PdSe6I2, As incorporated on the Se sublattice (site 2 of 3) in a sheet, 1 in 24 by rVV10 -> net spin magnetisation per cell 1 μ_B, maximum spin magnetic moment on a single atom 0.360 μ_B
monoclinic CdZn2BeSeTe3 (Cm) by DFT-PBEsol -> reciprocal of the direction-averaged inverse hole effective mass 0.280 m_0, isotropic shear modulus μ (Hill approximation) 22.80 GPa, Young's modulus E in the Hill approximation 59.56 GPa, Γ-point frequency of the computational cell's topmost phonon branch 436.6 cm^-1, ΔH_mix relative to BeZn3SeTe3 (Cm) and BeCd3SeTe3 (Cm) 10.48 meV/atom, Poisson's ratio (Hill) 0.306
monoclinic Na2H2Cl3F (Pm) by DFT-PBEsol -> ΔH_mix relative to NaHF2 (Pnnm) and NaHCl2 (Pnnm) 20.93 meV/atom
Sr2Ti2AsSbOF2 (I4mm), (100) surface, 8.1 Å film by DFT-r2SCAN -> mean nearest-neighbour (NN) spacing 2.319 angstrom, slab thickness between the outermost nuclei 6.664 angstrom, shortest nearest-neighbor distance 1.924 angstrom
Co4V2SiGe3 (Amm2) by DFT-HSE06 (remark: doubtful: the cell isn't fully relaxed) -> average DOS within approximately ±0.4 eV of the Fermi level 0.261 states/eV per atom, spin polarisation near the Fermi level 41.50 %, maximum spin magnetic moment on a single atom 2.569 μ_B, ΔH_mix relative to Co2VSi2 (I4/mmm) and Co2VGe2 (I4/mmm) -111.4 meV/atom
tetragonal Pd2La2O5 (P4_2/m), (110) face, 9.4 Å film by DFT-PBEsol -> ionisation energy 3.3 eV
monoclinic GaCsSe2 (C2/c), neutral vacant Cs site, 32-atom cell by DFT-HSE06 -> maximum spin magnetic moment on a single atom 0.074 μ_B
orthorhombic CuAg2Co (Pmm2) by PET-OMat-S (machine-learned potential) -> bulk modulus 113 GPa
orthorhombic La5Mg6Sr (Immm), (001) face, 8.4 Å film by DFT-r2SCAN -> workfunction 3.3 eV
trigonal Nb2CSSe (P3m1), free-standing 2D crystal, 2 layers by rVV10 -> average DOS within approximately ±0.2 eV of the Fermi level 0.245 states/eV per atom
rhombohedral ZnNi2IrSc4 (R-3m), neutral Zn-on-Ir antisite defect, 32-atom cell by WC -> average DOS within approximately ±0.4 eV of the Fermi level 0.701 states/eV per atom
Pd3S (Cmcm), Ag substituting for Pd (9-fold site), 1 in 24 by DFT-r2SCAN -> energy of substitution 0.2 eV
Ca4Bi2Sb (I-42d), neutral Sb-on-Bi antisite, 28-atom cell, from the pure elements by DFT-r2SCAN -> formation energy E_f -0.4 eV
orthorhombic Si8C7Ge (Pmm2), N incorporated on the C sublattice (site 2 of 5), 1 in 14 by MACE-MPA-0 (machine-learned potential) -> energy of substitution -0.8 eV
tetragonal AlGa4P4As (I-4m2), neutral Al-on-P antisite defect (next to 2 Al and 2 Ga), 50-atom cell by DFT-r2SCAN -> net spin magnetisation per cell 2 μ_B, maximum spin magnetic moment on a single atom 0.283 μ_B
tetragonal CaBa5 (P4/mmm), neutral He interstitial defect, 24-atom cell by DFT-HSE06 -> average DOS within approximately ±0.4 eV of the Fermi level 1.177 states/eV per atom
trigonal SnSc3CN (P-3m1), neutral vacant Sc site (next to 6 N), 36-atom cell by DFT-HSE06 (remark: doubtful) -> average DOS within approximately ±0.4 eV of the Fermi level 0.249 states/eV per atom
LiZn2GaSe4 (I-42m), Ti substituting for Ga, 1 in 4 by DFT-PBEsol -> computed widest gap in the density of states around E_F 1.526 eV, computed energy gap between occupied and unoccupied states 0.000 eV
orthorhombic GaInSSe (Pmn2_1) by DFT-PBEsol -> frequency of the lowest Γ-point optical mode (negative values denote imaginary frequencies) 44.79 cm^-1
rhombohedral NbHf5N6 (R32) by r2SCAN+rVV10 -> average DOS within approximately ±0.4 eV of the Fermi level 0.271 states/eV per atom
cubic AlAu2Hf (Fm-3m), Pt incorporated on the Au sublattice, 1 in 16 by vdW-DF2 (remark: doubtful) -> energy of substitution -1.3 eV
tetragonal CuRhCoMo (I-4m2) by SevenNet-l3i5 (machine-learned potential) -> isotropic shear modulus μ (Hill approximation) 54.29 GPa, Young's modulus E in the Hill approximation 150.4 GPa, ΔH_mix relative to MoRh2Cu (I4/mmm) and MoCo2Cu (I4/mmm) 18.57 meV/atom, Poisson's ratio (Hill) 0.385, polycrystalline P-wave velocity 5.306 km s⁻¹, v_t (polycrystal) 2.294 km s⁻¹
In2GeTe (I-42d), As substituting for Ge, 1 in 8 by DFT-HSE06 -> computed widest gap in the density of states around E_F 0.233 eV, computed energy gap between occupied and unoccupied states 0.000 eV
Fe2P-type palladium silicide, Mn incorporated on the Si sublattice (site 1 of 2), 5.56% Mn by DFT-r2SCAN -> average DOS within approximately ±0.4 eV of the Fermi level 0.254 states/eV per atom, spin polarisation near the Fermi level 2.43 %, net spin magnetisation per cell 4.762 μ_B, maximum spin magnetic moment on a single atom 4.239 μ_B